* F–Si(O)–Si(O)(O)–H dimers at −1% strain: VASP (PBE, initial state) O 1s shift -0.22 eV, Si 2p shift of the left atom 0.86 eV
* WC/HfO2 (3 nm)/SiO2 (0.5 nm) with 2 Y in the cap plane and 2 Ta in the contact plane: drift-diffusion with the PBEsol/HSE06 barrier threshold voltage 0.590 V, channel charge 1.42 10¹²/cm²
* cubic Rb2LiScCl6 [Fm-3m]: HSE computed band gap 5.35 eV
* Ba in 10 nm of Al9Ga8In19N36: VASP (HSE06 on PBE+U geometries) level above the valence edge 1.210 eV, barrier to electron capture 0.0219 eV, log10 of the SRH lifetime -9.56 s, log10 of the internal quantum efficiency at 10 A/cm² -1.27 %
* Ni3Ag4Ge [P-3], (0001) surface, no spin: r2SCAN+rVV10 work function 4.57 eV
* ZrVSb [P4/nmm], (001) surface: r2SCAN+rVV10 surface energy 1.86 J/m2
* rhombohedral SrIrBe2 (0001) [R-3m]: r²SCAN work function 2.20 eV
* monoclinic YCoO3 [P21/m]: r2SCAN+U net moment 0.00 μB/atom
* orthorhombic Ti2ON2 [Iba2]: r²SCAN net moment 0.00 μB/atom
* InP: InP with 1 P, 1 Si, 1 Zn and 1 H added, and 2 In removed, structure 268352: our DFT code (PBEsol) energy from the start -0.41 eV
* rhombohedral Ba2PI [R-3m]: r2SCAN+rVV10 net moment 0.00 μB/atom
* recoiling aluminum atom in +1.5%-strained GaP: VASP (LDA) displacement threshold 8.84 eV, energy of the Frenkel pair 4.99 eV, barrier against return 0.480 eV, pair's relaxation volume -1.56 Å³